Simulation summary

In5Rh2Sc4 in P2/m / r2SCAN meta-GGA / real part of the relative permittivity at 633 nm -4.9 / imaginary part of the dielectric function at 633 nm 16
RuMg2Er2 in I4/mmm / r2SCAN meta-GGA / real part of the relative permittivity at 633 nm -6.6 / imaginary part of the dielectric function at 633 nm 20